Computed values

r2SCAN+SOC gives CsF2 [I4/mmm] an atomic volume of 21.1 Å³/atom.
HSE06 gives Ti₂TaBi [P4/mmm] an atomic volume of 18.6 Å³/atom.
MS2 gives ZrRhAl5 [P4/mmm] an atomic volume of 16.9 Å³/atom.
r2SCAN gives CsK₂At₃ [P3̄m1] an atomic volume of 52.7 Å³/atom.
r2SCAN predicts that LuSc3N4 [P-6m2] has an atomic volume of 14.1 Å³/atom.
EAM (force field) gives B2 PdAl [Pm-3m] an atomic volume of 16.1 Å³/atom.
HSE06 predicts that In₃Al₂NSb₄ [R3m] has an atomic volume of 28.5 Å³/atom.
r2SCAN predicts that Pd₃InSnSe₂ [R3̄m] has an atomic volume of 20.0 Å³/atom.